## tetragonal BeCdGe₂P₄ (space group I4̄, no. 82), at T = 300 K
r2SCAN results
lattice thermal conductivity along the a axis within a single 100 nm grain: 6.7 W/mK
single-grain lattice thermal conductivity κ_l (b axis, 100 nm grain): 6.7 W/mK
c-axis κ_ph within one 100 nm crystallite: 4.7 W/mK

## Cs3Sr2USe6 (space group C2/m), at 300 K
r2SCAN+rVV10 results
lattice thermal conductivity along the a axis within a single 100 nm grain: 1.1 W/mK
single-grain lattice thermal conductivity κ_l (b axis, 100 nm grain): 1.0 W/mK
c-axis κ_ph within one 100 nm crystallite: 0.91 W/mK

## monoclinic LiYO₂, at T = 300 K
r2SCAN results
lattice thermal conductivity along the a axis within a single 100 nm grain: 5.2 W/mK
single-grain lattice thermal conductivity κ_l (b axis, 100 nm grain): 4.8 W/mK
c-axis κ_ph within one 100 nm crystallite: 4.5 W/mK

## triclinic stannous sulfide (SnS) (space group P1̄, no. 2), at T = 300 K
r2SCAN+rVV10 results
lattice thermal conductivity along the a axis within a single 100 nm grain: 1.5 W/mK
single-grain lattice thermal conductivity κ_l (b axis, 100 nm grain): 1.0 W/mK
c-axis κ_ph within one 100 nm crystallite: 0.67 W/mK

## LiLa2VO6 (space group P-1), at 300 K
r2SCAN results
lattice thermal conductivity along the a axis within a single 100 nm grain: 3.7 W/mK
single-grain lattice thermal conductivity κ_l (b axis, 100 nm grain): 3.7 W/mK
c-axis κ_ph within one 100 nm crystallite: 1.8 W/mK

## Cu2HgGeTe3S (space group Cm), at 300 K
r2SCAN+rVV10 results
lattice thermal conductivity along the a axis within a single 100 nm grain: 1.2 W/mK
single-grain lattice thermal conductivity κ_l (b axis, 100 nm grain): 1.1 W/mK
c-axis κ_ph within one 100 nm crystallite: 0.96 W/mK

## rhombohedral calcium lanthanum zirconium oxide CaLa₂ZrO₆ (space group R3, no. 146), at T = 600 K
r2SCAN results
lattice thermal conductivity along the a axis within a single 100 nm grain: 1.9 W/mK
single-grain lattice thermal conductivity κ_l (b axis, 100 nm grain): 1.9 W/mK
c-axis κ_ph within one 100 nm crystallite: 1.6 W/mK

## orthorhombic Cd₂ZnSe₂S (space group Cmc2₁, no. 36), at T = 300 K
r2SCAN+rVV10 results
lattice thermal conductivity along the a axis within a single 100 nm grain: 1.9 W/mK
single-grain lattice thermal conductivity κ_l (b axis, 100 nm grain): 2.2 W/mK
c-axis κ_ph within one 100 nm crystallite: 2.3 W/mK